Within r2SCAN+SOC, the (001) surface plane of PdSrP (space group P2_13) (6.4 Å film) is found to have a density of electronic states g(E) within roughly 0.2 eV on either side of the Fermi level of 0.433 states/eV per atom.